| compound | symmetry | system | theory | remark | result |
|---|---|---|---|---|---|
| β-Si₃N₄ (0001) covered by 6.0 F and 6.0 NH per square nanometre | - | Hf atom (bonded to 4 Cl, and to F of the surface) of intact adsorbed HfCl4, coverage 0.67 per nm² | r2SCAN on r2SCAN+rVV10 geometries | - | Bader charge of Hf (ground state) 2.37 e; Bader charge of Hf (with the core hole, counting its charge) 2.37 e; adsorbate's gain of Bader electrons with the core hole (which overstates the charge transfer) 0.09 |
| Ag | Fm-3m | Hf migration by the vacancy mechanism, on Ag's site, paired with a vacancy of Ag | r²SCAN | - | Bader charge of Hf (at the transition state) 1.61 e; magnetic moment of Hf (at the transition state) 0 μB; relaxation volume (at the transition state) -1.8 Å³; shortest Hf-Ag distance (at the transition state) 2.73 Å |
| am-HfO₂ with a surface OH concentration of 6.7 per nm² | - | surface Hf atom (bonded to 6 O, and to Cl of the adsorbate; 3.1 Å below the adsorbate-free surface's top heavy atom) beside intact adsorbed GeCl4, coverage 0.84 per nm² | r2SCAN on r2SCAN+rVV10 geometries | one small patch, and a learned potential made the glass; at best metastable, as a reacted form is lower | Bader charge of Hf (ground state) 2.66 e; Bader charge of Hf (with the core hole, counting its charge) 2.79 e |
| an extra Hf atom in amorphous WSi2 | - | relaxed from the largest voids, mean over sites | r²SCAN | a learned potential made the glass | Bader charge of Hf (at the easiest hop's saddle) 1.50 e; Bader volume of Hf (at the easiest hop's saddle) 13.9 Å³; magnetic moment of Hf (at the easiest hop's saddle) 0 μB; distance from Hf to its nearest atom (at the easiest hop's saddle) 2.57 Å |
| Hf_i in amorphous TiB₂ | - | relaxed from the largest voids, mean over sites | r²SCAN | a learned potential made the glass | Bader charge of Hf (at rest) 1.51 e; Bader volume of Hf (at rest) 13.1 Å³; magnetic moment of Hf (at rest) 0 μB; distance from Hf to its nearest atom (at rest) 2.34 Å |
| alpha-Al2O3 | R-3c | Hf on Al's site next to interstitial O, charge +1, atom: Hf with 7 O at 1.99 to 2.25 Å, part of the defect | r²SCAN | - | Bader charge of Hf (ground state) 2.60 e |
| Hf_i in amorphous ZrB₂ | - | relaxed from the largest voids, mean over sites | r²SCAN | a learned potential made the glass | Bader charge of Hf (at rest) 1.19 e; Bader volume of Hf (at rest) 15.0 Å³; magnetic moment of Hf (at rest) 0 μB; distance from Hf to its nearest atom (at rest) 2.34 Å |
| Nb₂N | P3̄1m, trigonal | vacancy-assisted Hf migration, on Nb's site, paired with a vacancy of Nb | r²SCAN | - | Bader charge of Hf (at the transition state) 1.45 e; magnetic moment of Hf (at the transition state) 0 μB; relaxation volume (at the transition state) 1.2 Å³; shortest Hf-N distance (at the transition state) 2.16 Å |
| TaC | Fm3̄m, cubic | vacancy-assisted Hf migration, on Ta's site, paired with a vacancy of Ta | r²SCAN | - | Bader charge of Hf (at the transition state) 1.99 e; magnetic moment of Hf (at the transition state) 0 μB; relaxation volume (at the transition state) 6.0 Å³; shortest Hf-C distance (at the transition state) 2.00 Å |
| NiSi₂ | Fm3̄m, cubic | Hf on the Ni site | r²SCAN | - | Bader charge of Hf 1.25 e; magnetic moment of Hf 0 μB; relaxation volume 22.6 Å³; shortest Hf-Si distance 2.51 Å |
| TiRu | Pm3̄m, cubic | Hf on the Ti site | r²SCAN | - | Bader charge of Hf 1.53 e; magnetic moment of Hf 0 μB; relaxation volume 5.2 Å³; shortest Hf-Ru distance 2.70 Å; shortest Hf-Ti distance 3.10 Å |